First-principles data

compound	theory	remark	result
H-transfer step from adsorbed CH3C(CH)(CH3)NH2 to the Ir(111) surface, CH3C(CH)(CH3)NH2* → CH3C(C)(CH3)NH2* + H*	harmonic transition-state theory on rev-vdW-DF2	this method missed its lab check on barriers	log10(k_f/s⁻¹) at 200 °C 9.4; log10(k_f/s⁻¹) at 300 °C 10.1; log10(k_f/s⁻¹) at 400 °C 10.6; log10 of the reverse rate coefficient in s⁻¹ per surface site at 300 °C, for unit coverages of the reacting species 7.5
CH3C(C)O* + O* -> CH2C(C)O* + OH* on Mo (110)	harmonic transition-state theory on r2SCAN+rVV10//rev-vdW-DF2	the same calculation in rev-vdW-DF2 missed its lab check on barriers	log10 of the site-normalized forward rate constant in s⁻¹ at unit coverages, 200 °C -2.6; log10 of the site-normalized forward rate constant in s⁻¹ at unit coverages, 300 °C 0.0; log10 of the site-normalized forward rate constant in s⁻¹ at unit coverages, 400 °C 1.9; log10 of the reverse rate coefficient in s⁻¹ per surface site at 300 °C, for unit coverages of the reacting species 7.8
reaction Ru(C2H4)Cp(CO)2* → RuCp(CO)2* + C2H4* on Ru(0001)	harmonic transition-state theory on r2SCAN+rVV10//rev-vdW-DF2	the same calculation in rev-vdW-DF2 missed its lab check on barriers; the barrier may be far too high, as the path may not begin at the reactant's lowest pose	log10(k_f/s⁻¹) at 200 °C 0.3; log10(k_f/s⁻¹) at 300 °C 2.4; log10(k_f/s⁻¹) at 400 °C 3.9; log10 of the reverse rate coefficient in s⁻¹ per surface site at 300 °C, for unit coverages of the reacting species 0.7